Computed values

Task: estimate the PBEsol result for HfO2: polar orthorhombic HfO2 with 3 O removed, in charge state +2, structure fbdd38.
Answer: E − E_start -0.36 eV

Q: What does PBEsol give for Si: silicon with 1 Ge and 1 Sb added, and 3 Si removed, in charge state −1, structure 9fecdb?
A: The E − E_start is -0.73 eV.